Q: What does DFT-PBEsol give for a sheet of Janus PtSSe (space group P3m1) (3 layers) (remark: doubtful)?
A: The D(E) averaged from about 0.2 eV below to about 0.2 eV above EF is 0.162 states/eV per atom.

Q: What does DFT-r2SCAN give for a (100)-cut slab of Mo2SiGe (thickness of about 10 Å, with substitution of the outermost Mo by Nb)?
A: The D(E) averaged from about 0.2 eV below to about 0.2 eV above EF is 0.587 states/eV per atom.

Q: What does RPBE give for a (101) slab of tetrataenite (NiFe) (12.1 Å thick film)?
A: The D(E) averaged from about 0.2 eV below to about 0.2 eV above EF is 0.756 states/eV per atom, the spin polarization near the Fermi level is -55.97 % and the maximum local spin moment is 2.787 Bohr magnetons.

Task: estimate the DFT-r2SCAN result for the (001) surface of lautite (CuAsS) (space group Pnma) (5.4 Å film).
Answer: D(E) averaged from about 0.2 eV below to about 0.2 eV above EF 0.283 states/eV per atom

Q: What does DFT-r2SCAN give for a (001) slab of rock-salt NbC (8.9 Å thick film)?
A: The D(E) averaged from about 0.2 eV below to about 0.2 eV above EF is 0.357 states/eV per atom.

Q: What does DFT-PBE give for a (10-10) slab of hcp Ag (9.9 Å thick film)?
A: The D(E) averaged from about 0.2 eV below to about 0.2 eV above EF is 0.289 states/eV per atom.

Task: estimate the DFT-PBEsol result for GaAlPSb (space group R3m, no. 160).
Answer: D(E) averaged from about 0.2 eV below to about 0.2 eV above EF 0.077 states/eV per atom

Q: What does PBE+D3 give for a (110) slab of AuGa2 (space group Fm-3m, no. 225) (11.0 Å thick film) (remark: doubtful)?
A: The D(E) averaged from about 0.2 eV below to about 0.2 eV above EF is 0.370 states/eV per atom.